DFT results

With r2SCAN+rVV10//rev-vdW-DF2, we obtain for SiOC(CF3)(CHC(CF3)(O))/Ru(0001) (remark: the same calculation in rev-vdW-DF2 missed its lab check) a formation energy against H2O(g), CH4(g), SiH4(g), HF(g) and H2(g) of 6.64 eV. Calculations on the nitrogen-on-oxygen substitutional defect in amorphous indium-gallium-zinc oxide (In:Ga:Zn molar ratio of 2:1:1) (O site, originally CN = 3 with r(O–Ga) = 1.86, 1.90 Å and r(O–In) = 2.05 Å, E_C − E_F = 0, w.r.t. ½N2 and ½O2) with DD-PBE0 (remark: a learned potential made the glass; not checked against measurements, and a related check on crystals missed; a single hole may be bound too weakly; one site in one model) yield an energy required to form the defect in charge state 0 of 4.37 eV. With optB88-vdW//rev-vdW-DF2, we obtain for BOC(CH3)(CHC(CH3)(O))/Mo(321) (remark: the same calculation in rev-vdW-DF2 missed its lab check; some starts fell apart, so it may be short-lived) a ΔE_f [BH3(g)/H2O(g)/CH4(g)/H2(g) reference] of 0.78 eV. With rev-vdW-DF2, we obtain for CH3CH2CHC adsorbed on Ir(111) (remark: this method missed its lab check) a formation energy relative to CH4(g) and H2(g) of 2.26 eV. With rev-vdW-DF2, we obtain for Hf(NH2)(HF)F adsorbed on Hf/N-terminated HfN(100) (remark: this method missed its lab check; the program warned about an electronic state; some starts fell apart, so it may be short-lived) a formation energy relative to Hf(s), HF(g), NH3(g) and H2(g) of -3.87 eV. With optB88-vdW//rev-vdW-DF2, we obtain for adsorbed CCHCHCHC on NiAl(110) (mixed Al/Ni termination, O precoverage 8.5 nm⁻²) (periodic surface cell of 0.94 square nanometres) (remark: the same calculation in rev-vdW-DF2 missed its lab check on clean surfaces; the layer rearranges into a higher form than its reference, and a lower one may exist) a formation energy relative to CH4(g) and H2(g) of 6.86 eV and a ΔE_ads relative to the clean surface (positive = weaker adsorption) of 0.51 eV. With hybrid DFT (HSE06), we obtain for an O vacancy near the Al2O3/4H-SiC(0001) interface (0.5 Å into the amorphous Al2O3 from interface 2, the C face, (000-1), of 4H-SiC against Al2O3, at a site bonded to 1 Al + 1 C, Fermi level at the VBM of 4H-SiC, against O2 molecules) (remark: one site in one model; not converged with the cell's size; not checked against measurements) a formation energy of the -2 charge state of 5.63 eV. With hybrid DFT (HSE06), we obtain for a peroxo defect of charge +2 arising from hole self-trapping in noncrystalline In-Zn oxide (In:Zn molar ratio 1:1) (in a few-Å radius around an O site at the VB edge (original nearest neighbors Zn 1.91 Å, Zn 1.95 Å, In 2.09 Å), E_F at the CB edge, perfect film as reference) (remark: a learned potential made the glass; not checked against measurements, and a related check on crystals missed; one site in one model) an energy required to form the defect in charge state +2 of 2.94 eV.